Relaxed structures from a DFT study of a Si vacancy near the interface of Al2O3 on Si(001)

They can include metastable forms and reference structures, such as a clean host or a free molecule. Learned potentials proposed many of the starting structures, and made any amorphous part.

A periodic cell (Al54H4O93Si103, charge -3, net moment 1 μB), relaxed in HSE06:
254
Lattice="10.8885 0 0 0 10.8885 0 0.0498 0.3116 31.9149" pbc="T T T"
O 4.087 7.121 0.098
Si 0.256 5.374 0.511
Si 6.043 10.436 0.518
Si 8.403 2.581 0.551
Si 2.61 3.268 0.64
Si 5.152 5.955 0.561
Si 10.722 0.458 0.689
Si 3.092 8.28 0.708
Si 7.776 8.791 0.674
Si 1.437 6.993 1.816
Si 6.899 1.356 1.853
Si 1.456 1.622 1.924
Si 9.631 4.162 1.866
Si 6.85 6.999 1.87
Si 9.529 9.729 1.915
Si 4.119 4.393 1.993
Si 4.34 9.706 2.014
Si 2.878 0.213 3.232
Si 5.538 2.863 3.156
Si 8.264 5.611 3.174
Si 0.071 8.339 3.189
Si 0.053 2.883 3.348
Si 2.73 5.686 3.343
Si 8.238 0.168 3.376
Si 5.572 8.295 3.395
Si 4.18 1.584 4.626
Si 6.905 4.227 4.556
Si 9.611 6.975 4.59
Si 1.444 9.723 4.559
Si 9.598 1.526 4.71
Si 1.416 4.281 4.682
Si 4.141 6.99 4.702
Si 6.91 9.669 4.734
Si 0.141 0.197 6.005
Si 5.528 0.202 6.016
Si 2.762 2.876 6.016
Si 8.281 2.956 6.027
Si 0.023 5.601 6.026
Si 5.529 5.572 5.966
Si 8.293 8.314 6.036
Si 2.771 8.373 5.999
Si 4.136 4.258 7.343
Si 6.926 1.551 7.371
Si 1.256 1.715 7.441
Si 6.914 6.915 7.351
Si 1.437 6.965 7.356
Si 4.119 9.742 7.363
Si 9.644 9.73 7.356
Si 9.805 4.082 7.461
Si 2.703 0.247 8.682
Si 5.511 2.906 8.688
Si 2.726 5.534 8.747
Si 8.327 5.526 8.685
Si 0.087 8.349 8.703
Si 5.519 8.327 8.691
Si 8.357 0.254 8.757
Si 1.176 4.003 9.778
Si 9.84 1.753 9.9
Si 4.123 1.549 10.028
Si 4.144 6.937 10.022
Si 9.617 6.973 10.043
Si 6.929 9.715 9.991
Si 6.909 4.232 10.058
Si 1.41 9.725 10.086
Si 5.557 0.201 11.326
Si 2.695 2.926 11.292
Si 0.135 5.555 11.275
Si 10.89 0.216 11.405
Si 8.272 2.817 11.362
Si 5.559 5.62 11.404
Si 2.787 8.31 11.384
Si 8.245 8.34 11.402
Si 4.164 4.175 12.638
Si 9.572 4.308 12.643
Si 4.215 9.706 12.634
Si 1.394 6.923 12.723
Si 1.432 1.538 12.751
Si 6.877 1.516 12.788
Si 6.932 6.977 12.814
Si 9.565 9.708 12.808
Si 10.863 2.956 14.009
Si 2.85 5.535 13.965
Si 2.882 11.017 14.02
Si 5.479 2.879 14.121
Si 10.905 8.28 14.12
Si 5.551 8.43 14.069
Si 8.176 0.162 14.233
Si 8.313 5.578 14.182
Si 4.181 6.971 15.239
Si 1.458 4.21 15.322
Si 1.476 9.671 15.32
Si 4.127 1.496 15.528
Si 9.526 1.668 15.491
Si 6.867 4.204 15.503
Si 9.623 6.955 15.653
Si 6.796 9.695 15.68
Si 0.511 0.62 16.351
Si 2.176 2.307 16.527
Si 5.732 5.91 16.62
Si 2.694 8.131 16.588
Si 0.537 5.813 16.728
Si 7.981 2.731 17.023
Si 7.994 8.112 16.999
Si 5.615 0.442 17.053
O 1.593 7.017 17.149
O 6.869 6.928 17.288
O 6.984 1.388 17.505
H 0.229 0.353 17.801
H 4.963 5.36 17.757
O 3.579 8.705 17.807
O 2.147 2.371 18.207
O 0.453 5.053 18.196
O 8.516 8.754 18.392
O 8.295 3.319 18.483
O 5.216 0.388 18.716
Al 1.586 0.846 19.232
Al 1.046 3.616 19.223
O 1.464 10.024 19.322
Al 7.019 0.889 19.379
Al 3.699 8.256 19.456
O 8.774 0.591 19.609
O 2.472 4.648 19.642
O 0.338 2.043 19.701
Al 1.133 6.03 19.738
O 5.393 7.578 19.668
O 5.377 4.678 19.864
O 7.898 5.577 19.885
Al 8.631 9.617 19.925
O 2.221 7.459 20.016
Al 7.646 3.742 20.14
Al 6.237 6.12 20.079
O 10.668 7.188 20.108
O 6.579 2.28 20.328
O 6.903 10.159 20.322
Al 4.437 0.229 20.38
Al 0.83 8.76 20.366
O 2.885 1.061 20.465
Al 9.823 1.577 20.629
Al 3.874 4.4 20.614
O 0.228 4.666 20.558
Al 9.106 6.596 20.718
O 4.267 9.423 20.666
O 10.136 9.592 20.828
Al 5.993 8.734 20.954
O 8.051 8.07 21.093
O 9.063 3.104 21.178
O 4.11 3.001 21.666
O 6.115 6.539 21.835
O 5.218 0.717 21.916
Al 2.763 1.877 22.036
O 10.571 0.895 22.054
Al 5.843 2.482 22.084
O 6.929 4.02 22.088
Al 10.439 4.396 22.145
O 3.396 5.458 22.052
O 1.34 9.161 22.134
O 9.081 5.663 22.255
O 1.495 3.1 22.377
Al 10.608 9.998 22.531
O 6.176 9.111 22.727
Al 4.654 6.422 22.783
O 7.36 1.636 22.922
Al 8.185 8.397 22.892
Al 6.649 10.902 22.893
Al 8.315 3.094 22.987
Al 2.168 4.599 23.02
Al 7.205 5.541 23.128
O 0.713 5.563 23.074
O 9.971 8.26 23.203
O 8.32 10.171 23.246
O 2.106 0.85 23.294
O 3.964 7.923 23.253
Al 2.403 8.709 23.414
Al 0.397 1.759 23.519
O 10.057 3.133 23.455
O 5.327 2.738 24.009
O 5.474 5.539 24.032
Al 10.882 6.943 23.962
O 7.622 7.128 23.988
O 7.961 4.329 24.343
Al 4.951 9.157 24.266
O 10.697 10.786 24.253
O 2.988 4.058 24.457
O 5.732 10.796 24.493
O 1.451 7.792 24.592
O 3.185 9.727 24.679
Al 4.735 4.188 24.775
Al 9.08 10.466 24.838
Al 2.139 0.393 25.057
Al 5.086 1.399 25.086
O 1.021 1.993 25.303
O 10.239 6.125 25.379
O 3.443 1.491 25.586
Al 8.85 5.07 25.632
Al 7.339 7.673 25.674
O 5.634 8.255 25.656
O 8.497 9.039 25.702
Al 2.295 3.096 25.89
O 8.497 0.597 26.182
Al 1.951 8.37 26.232
O 1.429 10.165 26.438
O 4.491 4.384 26.548
O 1.793 4.878 26.509
O 7.694 6.096 26.478
O 5.84 1.998 26.594
O 9.856 4.26 26.89
O 3.397 7.36 26.856
Al 0.287 5.687 26.953
Al 7.33 1.37 27.208
Al 3.265 5.597 27.185
O 0.722 7.485 27.184
Al 5.111 8.078 27.44
Al 8.187 9.753 27.36
O 2.842 2.778 27.614
Al 4.693 2.856 27.711
O 7.196 8.287 27.655
Al 0.414 10.849 27.748
O 9.909 9.73 27.933
Al 9.68 2.986 28.043
O 7.965 2.647 28.198
Al 7.56 6.604 28.201
O 7.033 10.882 28.235
O 5.629 6.551 28.338
O 10.584 1.501 28.358
O 4.666 9.424 28.387
Al 10.599 8.143 28.482
O 9.343 6.962 28.622
O 0.514 5.359 28.799
O 4.435 1.358 28.869
Al 2.694 1.62 28.914
O 1.801 10.999 28.919
O 5.587 3.779 28.981
O 3.252 5.24 29.016
Al 5.429 10.746 29.156
O 7.941 5.212 29.29
Al 7.261 3.631 29.547
Al 4.985 5.389 29.476
Al 9.748 5.464 29.64
O 9.956 3.546 29.702
Al 1.749 4.533 29.731
O 0.609 8.638 29.81
O 1.636 2.72 29.901
Al 10.852 2.045 30.18
Al 1.449 9.974 30.356
O 5.748 10.881 30.858
O 0.426 0.425 31.039
O 5.555 5.551 31.072
O 7.573 3.165 31.152
O 10.27 6.072 31.179
H 8.239 8.727 31.201
H 3.486 2.986 31.468
O 2.666 9.603 31.462
O 1.609 4.699 31.622
O 9.809 1.981 31.848

A periodic cell (Al54H4O93Si103, charge -4), relaxed in HSE06:
254
Lattice="10.8885 0 0 0 10.8885 0 0.0498 0.3116 31.9149" pbc="T T T"
O 4.092 7.117 0.097
Si 0.257 5.381 0.52
Si 6.055 10.443 0.533
Si 8.411 2.587 0.563
Si 5.156 5.953 0.573
Si 10.735 0.47 0.707
Si 2.612 3.283 0.654
Si 3.097 8.272 0.718
Si 7.79 8.803 0.696
Si 1.438 6.993 1.832
Si 6.917 1.363 1.873
Si 1.469 1.636 1.937
Si 9.639 4.17 1.879
Si 6.857 7.001 1.875
Si 9.544 9.749 1.938
Si 4.125 4.392 2.008
Si 4.343 9.709 2.015
Si 2.888 0.217 3.241
Si 5.561 2.874 3.174
Si 8.27 5.619 3.187
Si 0.086 8.358 3.207
Si 8.268 0.198 3.41
Si 0.062 2.892 3.366
Si 2.724 5.676 3.361
Si 5.579 8.301 3.4
Si 4.194 1.591 4.629
Si 6.935 4.227 4.584
Si 9.622 6.986 4.594
Si 1.449 9.749 4.586
Si 1.415 4.275 4.725
Si 4.142 6.989 4.701
Si 6.925 9.681 4.733
Si 9.63 1.553 4.768
Si 5.545 0.207 6.019
Si 2.772 2.845 6.04
Si 5.532 5.577 5.966
Si 10.89 5.61 6.049
Si 8.3 8.329 6.04
Si 2.779 8.374 6
Si 0.198 0.245 6.07
Si 8.332 3.005 6.094
Si 4.136 4.257 7.337
Si 6.889 6.948 7.346
Si 6.94 1.569 7.373
Si 1.438 6.966 7.353
Si 4.154 9.716 7.359
Si 9.666 9.745 7.355
Si 1.336 1.722 7.571
Si 9.807 4.169 7.587
Si 2.766 0.192 8.659
Si 5.504 2.904 8.69
Si 2.663 5.471 8.733
Si 8.269 5.59 8.667
Si 0.084 8.344 8.705
Si 5.507 8.313 8.692
Si 8.369 0.265 8.752
Si 0.985 3.816 9.561
Si 9.847 1.766 9.915
Si 4.127 1.528 10.026
Si 6.897 4.246 10.047
Si 4.105 6.898 9.997
Si 9.596 6.978 10.043
Si 6.929 9.714 9.988
Si 1.426 9.716 10.071
Si 2.628 2.905 11.204
Si 0.115 5.489 11.185
Si 5.555 0.19 11.324
Si 10.901 0.203 11.395
Si 8.256 2.828 11.355
Si 5.526 5.604 11.393
Si 2.77 8.28 11.371
Si 8.233 8.339 11.402
Si 4.111 4.14 12.585
Si 9.565 4.311 12.627
Si 4.202 9.686 12.618
Si 1.435 1.53 12.735
Si 1.36 6.873 12.669
Si 6.868 1.509 12.778
Si 6.91 6.965 12.8
Si 9.558 9.701 12.797
Si 2.828 5.514 13.932
Si 10.854 2.946 13.987
Si 2.873 10.999 14.008
Si 5.45 2.871 14.09
Si 10.896 8.25 14.09
Si 5.535 8.416 14.059
Si 8.171 0.159 14.225
Si 8.296 5.566 14.17
Si 4.16 6.949 15.218
Si 1.446 4.197 15.307
Si 1.465 9.645 15.3
Si 4.12 1.481 15.512
Si 9.521 1.663 15.483
Si 6.843 4.19 15.483
Si 9.609 6.943 15.64
Si 6.787 9.683 15.666
Si 0.509 0.604 16.332
Si 2.17 2.294 16.508
Si 5.716 5.897 16.604
Si 2.679 8.109 16.575
Si 0.524 5.797 16.715
Si 5.608 0.431 17.037
Si 7.969 2.725 17.005
Si 7.981 8.1 16.989
O 1.58 6.998 17.158
O 6.851 6.918 17.284
O 6.976 1.378 17.5
H 4.948 5.357 17.748
H 0.235 0.347 17.791
O 3.564 8.687 17.796
O 2.135 2.361 18.194
O 0.438 5.037 18.189
O 8.496 8.739 18.392
O 8.276 3.311 18.473
O 5.211 0.378 18.711
Al 1.575 0.837 19.211
Al 1.043 3.604 19.206
O 1.459 10.013 19.326
Al 7.008 0.884 19.364
Al 3.684 8.251 19.445
O 8.764 0.582 19.604
O 2.469 4.639 19.628
O 0.331 2.034 19.697
Al 1.124 6.021 19.718
O 5.379 7.572 19.666
O 5.376 4.667 19.862
O 7.89 5.571 19.879
Al 8.62 9.61 19.917
O 2.212 7.449 20.015
Al 7.633 3.734 20.125
Al 6.229 6.115 20.066
O 10.659 7.177 20.1
O 6.57 2.27 20.324
O 6.895 10.155 20.326
Al 4.429 0.224 20.367
Al 0.821 8.749 20.362
O 2.876 1.056 20.451
Al 9.814 1.572 20.62
Al 3.868 4.391 20.604
O 0.232 4.656 20.554
Al 9.096 6.592 20.708
O 4.255 9.418 20.658
O 10.126 9.581 20.824
Al 5.979 8.729 20.948
O 8.042 8.062 21.09
O 9.052 3.099 21.167
O 4.102 2.994 21.659
O 6.108 6.529 21.827
O 5.203 0.71 21.911
O 10.558 0.888 22.049
Al 2.759 1.863 22.026
O 3.389 5.449 22.044
Al 5.834 2.475 22.076
O 6.921 4.012 22.086
Al 10.428 4.393 22.134
O 1.33 9.15 22.132
O 9.073 5.658 22.246
O 1.492 3.086 22.377
Al 10.599 9.992 22.526
O 6.164 9.103 22.722
Al 4.646 6.413 22.774
O 7.351 1.628 22.915
Al 8.178 8.389 22.887
Al 6.639 10.894 22.882
Al 8.306 3.088 22.977
Al 2.161 4.589 23.012
Al 7.197 5.534 23.121
O 0.706 5.553 23.071
O 3.955 7.913 23.248
O 9.963 8.25 23.201
O 8.311 10.163 23.239
O 2.098 0.835 23.283
O 10.049 3.128 23.443
Al 2.395 8.701 23.41
Al 0.395 1.758 23.506
O 5.322 2.732 24.005
O 5.466 5.534 24.025
Al 10.876 6.934 23.961
O 7.613 7.121 23.984
O 10.69 10.777 24.248
O 7.956 4.323 24.338
Al 4.942 9.149 24.262
O 2.984 4.053 24.452
O 5.724 10.79 24.485
O 1.444 7.784 24.59
O 3.176 9.719 24.675
Al 4.73 4.183 24.771
Al 9.07 10.463 24.832
Al 2.128 0.386 25.051
Al 5.081 1.394 25.083
O 1.017 1.991 25.289
O 10.232 6.115 25.376
O 3.435 1.482 25.572
Al 8.845 5.059 25.631
Al 7.331 7.666 25.672
O 5.625 8.249 25.653
O 8.485 9.036 25.694
Al 2.292 3.089 25.884
O 8.484 0.597 26.17
Al 1.944 8.366 26.23
O 1.423 10.161 26.44
O 4.49 4.384 26.543
O 1.791 4.872 26.505
O 7.688 6.089 26.476
O 5.835 1.995 26.59
O 9.853 4.248 26.886
O 3.391 7.358 26.857
Al 0.283 5.678 26.954
Al 7.326 1.369 27.207
Al 3.261 5.592 27.186
O 0.712 7.479 27.175
Al 5.107 8.076 27.443
Al 8.178 9.75 27.354
O 2.848 2.769 27.603
O 7.19 8.281 27.645
Al 4.695 2.856 27.713
Al 0.415 10.838 27.766
O 9.898 9.727 27.917
Al 9.678 2.98 28.049
O 7.96 2.645 28.199
Al 7.556 6.598 28.2
O 7.03 10.879 28.23
O 5.625 6.549 28.339
O 10.578 1.493 28.364
O 4.67 9.426 28.388
Al 10.591 8.142 28.472
O 9.337 6.96 28.619
O 0.511 5.361 28.795
O 4.438 1.36 28.871
Al 2.695 1.626 28.918
O 1.809 11.003 28.921
O 5.588 3.782 28.98
O 3.249 5.237 29.011
Al 5.43 10.747 29.169
O 7.941 5.21 29.287
Al 4.98 5.389 29.485
Al 7.259 3.63 29.557
Al 9.747 5.464 29.647
O 9.956 3.549 29.701
Al 1.744 4.541 29.744
O 0.609 8.665 29.779
O 1.632 2.726 29.889
Al 10.853 2.049 30.196
Al 1.455 9.982 30.366
O 5.764 10.889 30.864
O 0.439 0.432 31.048
O 5.557 5.549 31.076
O 7.584 3.165 31.156
O 10.274 6.08 31.178
H 8.264 8.752 31.221
H 3.476 3.005 31.468
O 2.672 9.583 31.455
O 1.608 4.711 31.611
O 9.82 1.99 31.847

A periodic cell (Al54H4O93Si103, charge -2), relaxed in HSE06:
254
Lattice="10.8885 0 0 0 10.8885 0 0.0498 0.3116 31.9149" pbc="T T T"
O 1.497 4.217 0.085
O 4.069 7.046 0.154
Si 6.037 10.394 0.529
Si 8.399 2.551 0.587
Si 0.273 5.261 0.569
Si 5.147 5.88 0.579
Si 10.726 0.414 0.729
Si 3.069 8.207 0.748
Si 7.769 8.729 0.707
Si 2.599 3.162 0.765
Si 6.904 1.299 1.876
Si 9.595 4.137 1.918
Si 1.417 6.926 1.855
Si 6.845 6.93 1.905
Si 1.448 1.534 2.012
Si 4.174 4.301 2.046
Si 4.334 9.648 2.02
Si 9.535 9.648 1.952
Si 5.615 2.815 3.24
Si 2.873 0.132 3.259
Si 8.253 5.549 3.251
Si 0.064 8.232 3.262
Si 8.239 0.106 3.39
Si 0.029 2.837 3.383
Si 2.757 5.634 3.35
Si 5.568 8.244 3.405
Si 4.2 1.511 4.619
Si 1.455 9.64 4.572
Si 9.573 1.476 4.733
Si 7.004 4.147 4.7
Si 1.421 4.248 4.686
Si 9.637 6.825 4.712
Si 4.162 6.927 4.721
Si 6.919 9.595 4.746
Si 0.121 0.12 5.965
Si 5.521 0.138 6.007
Si 2.791 2.842 5.965
Si 5.561 5.524 5.997
Si 2.781 8.32 6
Si 8.294 8.234 6.057
Si 8.435 2.888 6.226
Si 0.041 5.392 6.207
Si 6.871 1.524 7.349
Si 1.208 1.72 7.304
Si 4.122 4.231 7.333
Si 1.407 6.962 7.334
Si 9.619 9.694 7.349
Si 6.974 6.813 7.398
Si 4.098 9.713 7.354
Si 10.213 3.638 8.018
Si 2.648 0.262 8.633
Si 8.239 0.182 8.705
Si 5.486 2.902 8.689
Si 2.76 5.611 8.693
Si 0.052 8.332 8.704
Si 5.517 8.289 8.678
Si 8.432 5.389 8.752
Si 1.149 4.274 9.789
Si 9.557 1.768 9.864
Si 4.051 1.568 9.989
Si 4.111 6.984 10.048
Si 6.843 9.709 10.018
Si 1.354 9.76 10.046
Si 6.833 4.275 10.069
Si 9.533 7.017 10.056
Si 2.585 2.937 11.22
Si 5.47 0.231 11.317
Si 10.84 0.299 11.323
Si 0.04 5.669 11.337
Si 8.138 2.873 11.406
Si 5.495 5.658 11.418
Si 2.724 8.365 11.376
Si 8.175 8.375 11.419
Si 4.056 4.216 12.591
Si 4.155 9.735 12.637
Si 1.355 1.582 12.724
Si 9.508 4.335 12.652
Si 1.355 6.996 12.749
Si 6.781 1.528 12.801
Si 6.876 7.005 12.83
Si 9.498 9.786 12.766
Si 2.816 0.168 13.997
Si 10.809 2.992 14.008
Si 2.791 5.574 13.966
Si 5.378 2.918 14.092
Si 10.845 8.358 14.105
Si 5.499 8.464 14.07
Si 8.113 0.199 14.232
Si 8.254 5.608 14.191
Si 4.134 7.004 15.234
Si 1.407 4.24 15.321
Si 1.423 9.722 15.321
Si 4.07 1.522 15.514
Si 9.471 1.704 15.48
Si 6.787 4.231 15.48
Si 9.577 6.997 15.637
Si 6.751 9.717 15.679
Si 0.449 0.658 16.362
Si 2.131 2.335 16.523
Si 5.68 5.943 16.616
Si 2.653 8.174 16.579
Si 0.498 5.852 16.725
Si 5.575 0.466 17.043
Si 7.921 2.765 16.998
Si 7.955 8.136 16.997
O 1.547 7.064 17.137
O 6.833 6.946 17.28
O 6.948 1.41 17.485
H 0.167 0.38 17.805
H 4.904 5.401 17.75
O 3.557 8.74 17.787
O 2.147 2.396 18.2
O 0.435 5.087 18.19
O 8.241 3.367 18.447
O 8.494 8.777 18.383
O 5.188 0.405 18.701
Al 1.587 0.882 19.239
Al 1.051 3.649 19.214
O 1.459 10.06 19.299
Al 7.009 0.911 19.361
Al 3.699 8.289 19.436
O 8.767 0.622 19.594
O 2.486 4.686 19.604
O 5.392 7.617 19.636
O 0.332 2.078 19.684
Al 1.137 6.066 19.723
O 5.405 4.703 19.834
O 7.901 5.621 19.861
Al 8.626 9.65 19.914
Al 6.241 6.164 20.043
O 2.22 7.495 19.996
Al 7.61 3.782 20.115
O 10.669 7.22 20.094
O 6.565 2.3 20.305
Al 0.832 8.796 20.35
O 6.891 10.187 20.302
Al 4.433 0.244 20.372
O 2.885 1.084 20.465
Al 9.82 1.61 20.615
Al 3.891 4.434 20.577
O 0.259 4.692 20.556
Al 9.101 6.642 20.694
O 4.263 9.439 20.665
O 10.138 9.629 20.814
Al 5.994 8.756 20.947
O 9.05 3.139 21.144
O 8.054 8.113 21.079
O 4.124 3.041 21.636
O 6.111 6.586 21.803
O 5.207 0.74 21.908
O 10.594 0.933 22.037
Al 2.805 1.899 22.037
O 3.402 5.497 22.014
Al 5.844 2.5 22.052
O 6.919 4.049 22.059
Al 10.424 4.445 22.123
O 1.355 9.206 22.117
O 9.075 5.699 22.225
O 1.521 3.109 22.372
Al 10.625 10.037 22.515
O 6.189 9.142 22.72
Al 4.654 6.46 22.758
O 7.357 1.665 22.895
Al 8.316 3.119 22.949
Al 8.192 8.438 22.88
Al 6.647 10.933 22.895
Al 2.168 4.635 22.973
O 0.713 5.598 23.049
Al 7.215 5.572 23.094
O 9.98 8.297 23.188
O 2.166 0.885 23.316
O 3.972 7.96 23.258
O 8.326 10.208 23.256
O 10.063 3.172 23.418
Al 2.413 8.761 23.405
Al 0.428 1.815 23.489
Al 10.893 6.979 23.946
O 5.295 2.724 23.979
O 5.477 5.564 24.001
O 7.638 7.15 23.958
O 10.733 10.818 24.239
O 7.96 4.347 24.3
Al 4.97 9.172 24.274
O 2.988 4.12 24.425
O 5.714 10.824 24.487
O 1.458 7.83 24.572
Al 4.745 4.194 24.71
O 3.187 9.749 24.715
Al 9.121 10.473 24.836
Al 2.132 0.442 25.079
Al 5.075 1.419 25.099
O 1.048 2.058 25.276
O 10.262 6.128 25.357
Al 8.877 5.041 25.596
O 5.704 8.287 25.647
O 3.442 1.562 25.693
Al 7.395 7.669 25.653
O 8.547 9.036 25.695
Al 2.329 3.148 25.857
O 8.533 0.59 26.185
Al 1.999 8.425 26.197
O 7.732 6.084 26.442
O 1.437 10.212 26.444
O 4.491 4.324 26.488
O 1.86 4.895 26.549
O 5.875 1.999 26.58
O 9.872 4.195 26.816
O 3.47 7.42 26.767
Al 0.289 5.716 26.918
Al 3.395 5.684 27.079
Al 7.357 1.359 27.202
O 0.799 7.498 27.171
Al 5.195 8.096 27.427
Al 8.227 9.743 27.357
O 2.752 2.878 27.747
Al 4.737 2.855 27.703
O 7.261 8.264 27.665
Al 0.428 10.831 27.785
O 9.935 9.705 27.936
Al 9.69 2.96 28.023
O 7.976 2.631 28.198
Al 7.633 6.565 28.174
O 7.061 10.867 28.226
O 5.666 6.527 28.271
O 10.627 1.493 28.357
O 4.71 9.414 28.386
O 9.451 6.865 28.539
Al 10.643 8.119 28.468
O 0.532 5.202 28.675
O 4.446 1.341 28.799
Al 1.921 4.176 28.901
O 3.334 5.258 28.855
Al 2.717 1.533 28.974
O 5.623 3.77 28.967
O 1.826 10.929 28.951
Al 5.471 10.731 29.158
O 7.986 5.204 29.296
Al 5.02 5.392 29.445
Al 7.304 3.623 29.567
Al 9.841 5.391 29.646
O 9.934 3.497 29.697
O 0.58 8.612 29.835
O 1.658 2.678 29.903
Al 10.866 2.054 30.233
Al 1.433 9.927 30.406
O 5.746 10.881 30.862
O 0.44 0.411 31.067
O 5.553 5.542 31.052
O 7.582 3.143 31.176
O 10.364 5.979 31.178
H 8.238 8.661 31.236
O 2.655 9.532 31.493
H 3.432 2.845 31.575
O 9.819 1.954 31.894
